Calculated properties

[transition-state theory on optB88-vdW//r²SCAN+rVV10 (no better than guessing on published processes)] pristine Ta(110) compared to a-SiO2 with a surface OH density of 4.1 per nm², initial uptake of RuO4 with no inhibitor, precursor partial pressure 10 Pa (remark: r2SCAN+rVV10 missed its lab check on sticking probabilities; first steps on ideal surfaces, not a film's selectivity; one patch of a glass that a learned potential made; the limits are for a further step that takes 1 s or no time; the slab has a lower form; this approach missed its lab check on selectivity; uptake on Ta(110) may be too high): lower limit of log10 of the uptake rate on Ta(110) over that on SiO2 (150 °C) = 10.1, lower limit of log10 of the uptake rate on Ta(110) over that on SiO2 (250 °C) = 9.0, lower limit of log10 of the uptake rate on Ta(110) over that on SiO2 (350 °C) = 8.2, upper limit of log10 of the uptake rate on Ta(110) over that on SiO2 (150 °C) = 22.2, upper limit of log10 of the uptake rate on Ta(110) over that on SiO2 (250 °C) = 21.1, upper limit of log10 of the uptake rate on Ta(110) over that on SiO2 (350 °C) = 20.3